Simulation summary

a-InGaZnO<sub>4</sub> with OH coverage of 6.9 nm⁻², Cl atom (in a molecule with no bond to the surface; accepting 2 H bonds from O) of intact adsorbed SiMe3Cl, coverage 0.86 per nm² / PBEsol ΔSCF on r²SCAN+rVV10 geometries (remark: its lab check passed, but had no case like this; one small patch, and a learned potential made the glass; the surface is metastable, as it has a lower form; partly dissociated, with a bond stretched by over 18%; at best metastable, as a reacted form is lower) / Cl 2p3/2 binding energy (referenced to the vacuum level of the adsorbate-free surface, calibrated to one measured line): 202.46 eV
Ru(0001), with a quarter layer of O in hcp hollows (2×2), Cl atom (bonded to Si; one of 2 alike) of intact adsorbed Si(nPr)Cl3, coverage 0.99 per nm² / PBEsol ΔSCF on r²SCAN+rVV10 geometries (remark: its lab check passed, but had no case like this; at best metastable, as a reacted form is lower; the hole is probably overscreened in this small cell; a charge-transfer final state, so the main line may lie higher) / Cl 2p3/2 XPS peak position on a Fermi-referenced binding-energy scale calibrated with one measured line: 200.24 eV
bare NiSi(010), in the setting Pnma, whose b is the shortest axis, Cl atom (bonded to Si of the surface) of adsorbed atomic Cl, coverage 0.89 per nm² / RPBE ΔSCF on r²SCAN+rVV10 geometries (remark: its lab check passed, but had no case like this; the thin slab distorts; the surface is metastable, as it has a lower form) / Cl 2p3/2 XPS peak position on a Fermi-referenced binding-energy scale calibrated with one measured line: 198.67 eV
α-cristobalite SiO<sub>2</sub>(101) with 4.9 Q³ silanols/nm², Cl atom (in Cl3HHfLaO2; bonded to Hf and La) of the adsorbed product of the step La-O-H* + HfCl4 → La-O-HfCl3* + HCl (earlier: LaCp3 binds at O-H and loses Cp as CpH, then H2O replaces the grafted group's Cp with OH, releasing CpH (twice)), coverage 0.61 per nm² / r²SCAN ΔSCF on r²SCAN+rVV10 geometries (remark: its lab check passed, but had no case like this; the product may have lower forms) / Cl 2p3/2 binding energy (referenced to the vacuum level of the adsorbate-free surface, calibrated to one measured line): 204.84 eV
bare CoSi2(111), ending in a Si-Co-Si trilayer, Cl atom (in Cl3Ta; bonded to Ta, and to Co and Si of the surface) of reacted TaCl5 (split into Cl3Ta (on Co and Si), Cl (on Si) and Cl (on Co and Si)), coverage 0.91 per nm² / r²SCAN ΔSCF on r²SCAN+rVV10 geometries (remark: its lab check passed, but had no case like this; other products may be lower) / Cl 2p3/2 XPS peak position on a Fermi-referenced binding-energy scale calibrated with one measured line: 199.37 eV
zinc-blende ZnS(110), with one H2S for each top Zn, a third of them split into SH and H, Cl atom (in Cl3Hf; bonded to Hf; one of 3 alike) of the adsorbed product of the step S-H* + HfCl4 → S-HfCl3* + HCl, coverage 0.82 per nm² / r²SCAN ΔSCF on r²SCAN+rVV10 geometries (remark: its lab check passed, but had no case like this; the surface is metastable, as it has a lower form; the product may have lower forms) / Cl 2p3/2 binding energy (referenced to the vacuum level of the adsorbate-free surface, calibrated to one measured line): 203.39 eV
bare Ir(111), Cl atom (bonded to Zr, and to Ir of the surface; one of 3 alike) of intact adsorbed ZrCl4, coverage 0.98 per nm² / r²SCAN ΔSCF on r²SCAN+rVV10 geometries (remark: its lab check passed, but had no case like this) / Cl 2p3/2 XPS peak position on a Fermi-referenced binding-energy scale calibrated with one measured line: 198.26 eV
Si(100)-(2×1), with one F on each dimer atom, Cl atom (in BCl2; bonded to B; one of 2 alike) of reacted BCl3 (split into BCl2F (with F from the slab, with no bond to the surface) and Cl (on Si)), coverage 0.85 per nm² / HSE06 ΔSCF on r²SCAN+rVV10 geometries (remark: its lab check passed, but had no case like this; other products may be lower) / Cl 2p3/2 binding energy (referenced to the vacuum level of the adsorbate-free surface, calibrated to one measured line): 206.12 eV